Computed values

* SrCaTi2N4 (space group P4mm): r2SCAN+D3(BJ)-ATM (remark: doubtful) electron effective mass 0.30 m0
* Mg5Se3Te2 (space group R3m): PBEsol electron effective mass 0.18 m0
* Sc5InAlN7 (scandium indium aluminum nitride) (space group R3m): PBEsol electron effective mass 0.37 m0
* Ca2AuP (calcium gold phosphide) (space group Fm-3m): PBEsol (remark: doubtful: the gap is so narrow that the bands may be inverted) electron effective mass 0.13 m0